First-principles data

Sb<sub>8</sub>Te<sub>9</sub> [No. 166] by r2SCAN+rVV10 → net magnetization 0.00 Bohr magnetons per atom
Co<sub>3</sub>Fe<sub>2</sub> [No. 139] by r2SCAN → net magnetization 2.27 Bohr magnetons per atom